Calculations on SiH<sub>2</sub>Cl adsorbed on Si-terminated CoSi<sub>2</sub>(111) with 3.4 EtCp groups per nm² adsorbed beforehand (cell cross-section 1.49 nm^2) with optB88-vdW//rev-vdW-DF2 (remark: the same calculation in rev-vdW-DF2 missed its lab check on clean surfaces; the layer has a lower arrangement that the search missed; the clean surface's cell may differ in width) yield an E<sub>ads</sub> − E<sub>ads</sub>(clean surface), positive if weaker of 0.68 eV.
Calculations on an Al<sub>C</sub>-C<sub>i</sub> pair in diamond (carbon) (minimum-energy configuration at every charge state) with HSE06 (remark: the spin is unsure) yield a lowest eigenvalue of the elastic dipole tensor in charge state -1, with the Fermi level at the VBM (positive for lattice expansion) of 40.3 eV, a second-largest principal value of the elastic dipole tensor P<sub>ij</sub> at q = -1 with the Fermi level at the valence band edge (positive sign for expansion) of 46.6 eV and a largest principal value of the elastic dipole tensor in charge state -1 with the Fermi level at the VBM (positive for lattice expansion) of 92.8 eV.